{"formula": "hexagonal Mn5Ge3", "sg": "P63/mcm", "xc": "r2SCAN", "percentage change in lattice constant a for a volume change of 1%": 0.32, "percent change in lattice parameter c per 1% change in volume": 0.35}
{"formula": "rhombohedral K3B6O10Br", "sg": "R3m", "xc": "r2SCAN", "percentage change in lattice constant a for a volume change of 1%": 0.18, "percent change in lattice parameter c per 1% change in volume": 0.64}
{"formula": "MoSi2-type FeAl2", "sg": "I4/mmm", "xc": "r2SCAN", "percentage change in lattice constant a for a volume change of 1%": 0.37, "percent change in lattice parameter c per 1% change in volume": 0.26}
{"formula": "PbFCl-type terbium oxide chloride", "xc": "r2SCAN", "percentage change in lattice constant a for a volume change of 1%": 0.15, "percent change in lattice parameter c per 1% change in volume": 0.70}
{"formula": "rhombohedral GST-124", "xc": "r2SCAN+rVV10", "percentage change in lattice constant a for a volume change of 1%": 0.19, "percent change in lattice parameter c per 1% change in volume": 0.61}
{"formula": "Sr2Nb2O7", "sg": "Cmcm", "xc": "r2SCAN", "percentage change in lattice constant a for a volume change of 1%": 0.16, "percent change in lattice parameter b per 1% change in volume": 0.54, "percent change in lattice parameter c per 1% change in volume": 0.30}
{"formula": "InBi", "sg": "P4/nmm", "xc": "r2SCAN+rVV10", "percentage change in lattice constant a for a volume change of 1%": 0.09, "percent change in lattice parameter c per 1% change in volume": 0.81}
{"formula": "rhombohedral Zn3InGaO6", "sg": "R3m", "xc": "r2SCAN", "percentage change in lattice constant a for a volume change of 1%": 0.34, "percent change in lattice parameter c per 1% change in volume": 0.33}
{"formula": "tetragonal YRu2Ge2", "sg": "I4/mmm", "xc": "r2SCAN", "percentage change in lattice constant a for a volume change of 1%": 0.30, "percent change in lattice parameter c per 1% change in volume": 0.40}
{"formula": "MgZn2-type HoRe2", "xc": "r2SCAN", "percentage change in lattice constant a for a volume change of 1%": 0.33, "percent change in lattice parameter c per 1% change in volume": 0.34}
{"formula": "tetragonal Y2Cu2In", "sg": "P4/mbm", "xc": "r2SCAN", "percentage change in lattice constant a for a volume change of 1%": 0.29, "percent change in lattice parameter c per 1% change in volume": 0.43}
{"formula": "orthorhombic Ir2Si", "sg": "Pnma", "xc": "r2SCAN", "percentage change in lattice constant a for a volume change of 1%": 0.33, "percent change in lattice parameter b per 1% change in volume": 0.28, "percent change in lattice parameter c per 1% change in volume": 0.39}
{"formula": "monoclinic NiMnP2O7", "sg": "C2", "xc": "r2SCAN+U", "percentage change in lattice constant a for a volume change of 1%": 0.34, "percent change in lattice parameter b per 1% change in volume": 0.39, "percent change in lattice parameter c per 1% change in volume": 0.32}
{"formula": "NaLaMgWO6", "sg": "C2/m", "xc": "r2SCAN", "percentage change in lattice constant a for a volume change of 1%": 0.36, "percent change in lattice parameter b per 1% change in volume": 0.25, "percent change in lattice parameter c per 1% change in volume": 0.39}
{"formula": "MgPdPt2O6", "sg": "Cmmm", "xc": "r2SCAN", "percentage change in lattice constant a for a volume change of 1%": 0.36, "percent change in lattice parameter b per 1% change in volume": 0.31, "percent change in lattice parameter c per 1% change in volume": 0.33}
{"formula": "BeGeN2", "sg": "Pna21", "xc": "r2SCAN", "percentage change in lattice constant a for a volume change of 1%": 0.32, "percent change in lattice parameter b per 1% change in volume": 0.35, "percent change in lattice parameter c per 1% change in volume": 0.33}
{"formula": "hexagonal Zr5AlSb3", "sg": "P63/mcm", "xc": "r2SCAN", "percentage change in lattice constant a for a volume change of 1%": 0.34, "percent change in lattice parameter c per 1% change in volume": 0.33}
{"formula": "hexagonal ZrMoP", "sg": "P-62m", "xc": "r2SCAN", "percentage change in lattice constant a for a volume change of 1%": 0.32, "percent change in lattice parameter c per 1% change in volume": 0.36}
{"formula": "tetragonal scheelite bismuth vanadium tetraoxide", "xc": "r2SCAN", "percentage change in lattice constant a for a volume change of 1%": 0.27, "percent change in lattice parameter c per 1% change in volume": 0.45}
{"formula": "Sr2Bi", "sg": "I4/mmm", "xc": "r2SCAN+rVV10", "percentage change in lattice constant a for a volume change of 1%": 0.40, "percent change in lattice parameter c per 1% change in volume": 0.20}
{"formula": "alpha-lanthanum disulphide", "sg": "P21/c", "xc": "r2SCAN", "percentage change in lattice constant a for a volume change of 1%": 0.25, "percent change in lattice parameter b per 1% change in volume": 0.36, "percent change in lattice parameter c per 1% change in volume": 0.39}
{"formula": "rhombohedral silver bismuth diselenide", "xc": "r2SCAN", "percentage change in lattice constant a for a volume change of 1%": 0.27, "percent change in lattice parameter c per 1% change in volume": 0.46}
{"formula": "tetragonal Ba4Sc3O10", "sg": "I4/mmm", "xc": "r2SCAN", "percentage change in lattice constant a for a volume change of 1%": 0.33, "percent change in lattice parameter c per 1% change in volume": 0.34}
{"formula": "triclinic AsTeS2", "sg": "P1", "xc": "r2SCAN+rVV10", "percentage change in lattice constant a for a volume change of 1%": 0.61, "percent change in lattice parameter b per 1% change in volume": 0.25, "percent change in lattice parameter c per 1% change in volume": 0.29}
{"formula": "tetragonal Cu2GaAlSe4", "sg": "I-4", "xc": "r2SCAN", "percentage change in lattice constant a for a volume change of 1%": 0.34, "percent change in lattice parameter c per 1% change in volume": 0.31}
{"formula": "orthorhombic Nb5B6", "sg": "Cmmm", "xc": "r2SCAN", "percentage change in lattice constant a for a volume change of 1%": 0.32, "percent change in lattice parameter b per 1% change in volume": 0.33, "percent change in lattice parameter c per 1% change in volume": 0.36}
{"formula": "trigonal cuprous phosphate (Cu3PO4)", "sg": "P-3m1", "xc": "r2SCAN", "percentage change in lattice constant a for a volume change of 1%": 0.03, "percent change in lattice parameter c per 1% change in volume": 0.95}
{"formula": "orthorhombic scandium digermanide (ScGe2)", "sg": "Cmcm", "xc": "r2SCAN", "percentage change in lattice constant a for a volume change of 1%": 0.25, "percent change in lattice parameter b per 1% change in volume": 0.53, "percent change in lattice parameter c per 1% change in volume": 0.22}
{"formula": "Sr7H12Cl2", "sg": "P-6", "xc": "r2SCAN", "percentage change in lattice constant a for a volume change of 1%": 0.34, "percent change in lattice parameter c per 1% change in volume": 0.32}
{"formula": "CaMg3Si4O12", "sg": "C2", "xc": "r2SCAN", "percentage change in lattice constant a for a volume change of 1%": 0.35, "percent change in lattice parameter b per 1% change in volume": 0.42, "percent change in lattice parameter c per 1% change in volume": 0.40}
{"formula": "La3Ga5SnO14", "sg": "P321", "xc": "r2SCAN", "percentage change in lattice constant a for a volume change of 1%": 0.40, "percent change in lattice parameter c per 1% change in volume": 0.21}
{"formula": "D023-ZrGa3", "xc": "r2SCAN", "percentage change in lattice constant a for a volume change of 1%": 0.32, "percent change in lattice parameter c per 1% change in volume": 0.36}